{"formula": "low-density a-InGaZnO4 (ρ = 5.24 g/cm³)", "case": "O atom (bonded to 3 In; to 4 In without the defect; 2.33 Å from the defect) at an O vacancy (charge 0; the missing O was bonded to 2 In and 1 Zn; nearest metals In at 1.8 Å, Zn at 2.1 Å, In at 2.5 Å, Ga at 3.1 Å and Ga at 3.6 Å)", "xc": "LAK on r2SCAN geometries", "remark": "such values missed their lab check; a learned potential made the glass", "quadrupole coupling C_Q of ¹⁷O [MHz]": 4.21}